Calculated properties

* isolated slab with 2 metal-atom layers built from bulk P21/c ZrO₂ in the (001) orientation, in-plane lattice relaxed, with areas as cut, bare: one-shot HSE06 on r²SCAN+rVV10 orbitals and geometries (remark: not checked against measurements; the film left that phase as it relaxed, and what it became depends on the search) surface excess energy per unit area relative to the parent crystal, averaged over both sides 0.672 J m-2, excess energy over the monoclinic bulk crystal (space group P21/c) 562.9 meV per cation